First-principles data

Compound, Space group, System, Functional, Remark, Result
GaP (gallium(III) phosphide), -, "Cr substitutional on Ga, charge 0, spin 3/2, about C3v symmetry, nucleus: P with 3 Ga at 2.35 to 2.38 Å and 1 Cr at 2.36 Å, 2.36 Å from the atom with the most spin, mean of 3 alike", r2SCAN on HSE06 geometries, the isotropic part lacks core polarization, "³¹P Fermi contact hyperfine constant -57.5 MHz; anisotropic part of the ³¹P hyperfine tensor, (A∥ − a_iso)/2 -11.0 MHz"
gaseous Ti(NHMe)(NMe2)3, -, name: tris(dimethylamido)(methylamido)titanium, ωB97M-V//ωB97X-D3(BJ), not checked against measurements, vertical ionisation energy (VIE) 7.53 eV; ionization energy (adiabatic) 6.82 eV; adiabatic electron affinity (AEA) 0.48 eV; vertical detachment energy (VDE) of the anion 1.01 eV
Cu2O, Pn-3m, "Na on Cu's site next to Na on Cu's site, charge 0", r2SCAN, -, Bader atomic charge at a single Cu site (distance to defect centre: 3.6 Å) 0.52 e; Bader atomic charge at a single Cu site (distance to defect centre: 3.7 Å) 0.53 e; Bader atomic charge at a single Cu site (distance to defect centre: 3.8 Å) 0.53 e; average partial charge from Bader analysis of 2 oxygen atoms 4.1 Å away from the defect center -1.13 e; Bader atomic charge at a single Cu site (distance to defect centre: 4.7 Å) 0.45 e; average partial charge from Bader analysis of 2 copper atoms 5.8 Å away from the defect center 0.55 e
gas-phase ion-pair formation e⁻ + In(NMe2)2 → In(NMe2)⁻ + NMe2⁺ (rearranged) + e⁻, -, -, B2GP-PLYP-D3(BJ)//ωB97X-D3(BJ), not checked against measurements, thermochemical onset at 0 K 6.22 eV
low-density non-crystalline InGaZnO4 (mass density 4.75 g/cm³), -, "O atom (neighbours Zn at 2.00 Å (which has 4 O), Zn at 2.05 Å (4 O), In at 2.11 Å (6 O), In at 2.15 Å (5 O)), defect-free, quenched sample 6, 1 eV broadening, energy scale calibrated to ZnO's measured peak", LAK with a full core hole on r2SCAN geometries, not checked against measurements; a learned potential made the glass, "absolute height of the 1st of 3 peaks in the oxygen K-edge absorption spectrum 1.14 Mb; oxygen K-edge photoabsorption cross section at peak 2 of 3 0.73 Mb; O K-edge XAS peak height (absolute cross section, 3rd of 3 peaks) 0.66 Mb"
orthorhombic ZrSi2 (zirconium disilicide), "Cmcm, #63", "vacancy-assisted Al migration, on Si's site, paired with a vacancy of Si, axes c < a < b", optB86b-vdW on r2SCAN geometries, the same calculation in r2SCAN missed its lab check, activation energy of diffusion at a fixed vacancy concentration 1.20 eV
Ga dangling bond with two As and one O back-bond near the Al2O3/cation-terminated In0.5Ga0.5As(001) interface, -, "0.5 Å into the In0.5Ga0.5As from interface 2, the lower cation-terminated (001) face of In0.5Ga0.5As against Al2O3, total charge 0, reaction: Ga-H + NH3 → Ga-NH2 + H2", RPBE + transition-state theory with a kT/h prefactor, one path at one site in one model; not checked against measurements, "log₁₀ of the forward reaction rate (s⁻¹) including zero-point energy at 125 °C -1.9; log₁₀ of the forward reaction rate (s⁻¹) including zero-point energy at 400 °C 4.4; log10(k_reverse [s⁻¹]) at 125 °C, incl. ZPE -2.7; log10(k_reverse [s⁻¹]) at 400 °C, incl. ZPE 3.9"
amorphous In-Zn mixed oxide with a molar In-to-Zn ratio of 1:1, -, "In atom (bonded to 6 O; 3.65 Å from the defect) at an O vacancy (charge 0; the missing O was bonded to 2 In and 2 Zn; nearest metals Zn at 1.7 Å, In at 1.8 Å, In at 2.1 Å, Zn at 2.3 Å and Zn at 3.0 Å)", LAK on r2SCAN geometries, "such values missed their lab check, which had only other elements; a learned potential made the glass", ¹¹⁵In nuclear quadrupole coupling constant (C_Q) 163 MHz
diamond cubic Si, Fd-3m, "Ga on Si's site next to S on Si's site, net spin 0 μB at charge +1 and 1 μB at charge 0", r2SCAN + one-dimensional multiphonon theory with HSE06 coupling, "from an extrapolated curve; other routes probably dominate; such values missed their lab check badly, and real capture can be far faster", "electron capture cross-section σn at 300 K via direct multiphonon emission, defect charge q = +1 before capture 1.1e-14 cm²"
"reconstructed clean monoclinic HfO2(001) in which each replaced O then gave way to 2 Cl, at 0.9 per nm²", -, "recoil ejection of HfCl from the surface, kick along the outward normal to the group HfCl as a whole, which has 4 Hf-O bonds to the surface and whose Hf lies 1.77 Å below the highest atom, 1.06 nm² cell at 0 K", r2SCAN molecular dynamics, "not checked against measurements; may be off, as the trajectory didn't conserve energy well", estimated kinetic energy of outward center-of-mass motion of escaped HfClO2 for a recoil of 20.65 eV 0.01 eV
amorphous In-Ga oxide (In:Ga = 1:5), -, "O atom (bonded to 4 Ga; 2.64 Å from the defect) at interstitial H (charge -1; as H on metal; nearest metals Ga at 1.6 Å, Ga at 2.1 Å, In at 2.9 Å, Ga at 3.0 Å and Ga at 3.0 Å)", r2SCAN, "not checked against measurements; a learned potential made the glass; usually not the lowest form at this charge; without the cell's charged background, about 0.2 eV higher per unit of positive charge; with the core hole its sign may differ", initial-state contribution to the O 1s binding energy shift from the average over O atoms in the defect-free film 0.32 eV; initial-state O 1s core-level binding energy shift relative to the same atom in the defect-free structure -0.03 eV
tetragonal Nb4N3, "I4/mmm, #139", "Ge substitutional on Nb, the lowest of the inequivalent sites", PBEsol on r2SCAN geometries, not checked against measurements, "defect formation energy of dissolved Ge, chemical potentials fixed by bulk Ge and bulk Nb 3.12 eV"